PdF5 (C2/c) | vdW-DF3-opt1 | density of states within about 0.4 eV of the Fermi level: 0.884 states/eV per atom
AuV4C2S(11-20) slab (P-6m2), film 7.5 angstroms in thickness | PBEsol | work function: 4.37 eV
ZnCa2O3 (Cmc21) | PBEsol | lowest optical phonon at the zone centre (negative if imaginary): 122.7 cm⁻¹
SnPdMgLi (F-43m) | MS2 | density of states within about 0.4 eV of the Fermi level: 0.264 states/eV per atom